zinc-blende GaP [F-43m], Cd on Ga's site next to Zn on Ga's site, charge -1, spin 1/2, about Cs symmetry, nucleus: Ga with 4 P at 2.31 to 2.37 Å, 2.31 Å from the atom with the most spin, mean of 2 alike by r²SCAN on HSE06 geometries (remark: the isotropic part lacks core polarization; in a test radical the isotropic part was over 25% off the all-electron value) -> A_iso(⁶⁹Ga) -35.2 MHz, anisotropic part (A∥ − a_iso)/2 of the ⁶⁹Ga hyperfine interaction -1.20 MHz
wurtzite GaN [P63mc], Be on Ga's site next to In on Ga's site, charge 0, spin 1/2, about C1 symmetry, nucleus: Ga with 4 N at 1.91 to 1.94 Å, 1.94 Å from the atom with the most spin by hybrid DFT (HSE06) (remark: the isotropic part lacks core polarization) -> A_iso(⁶⁹Ga) -95.1 MHz, anisotropic part (A∥ − a_iso)/2 of the ⁶⁹Ga hyperfine interaction -0.67 MHz
beta-Ga2O3 [C2/m], Ti on Ga's site next to a vacancy of Ga, charge +1, spin 1/2, on the Ga site with 4 O at a mean 1.84 Å and the Ga site with 4 O at a mean 1.84 Å, about C2 symmetry, nucleus: Ga with 4 O at 1.82 to 1.87 Å, 3.53 Å from the atom with the most spin, mean of 2 alike by r²SCAN on HSE06 geometries (remark: the ground state is unsure; may be spin-contaminated; the isotropic part lacks core polarization; in a test radical the isotropic part was over 25% off the all-electron value) -> A_iso(⁶⁹Ga) 53.4 MHz, anisotropic part (A∥ − a_iso)/2 of the ⁶⁹Ga hyperfine interaction -1.41 MHz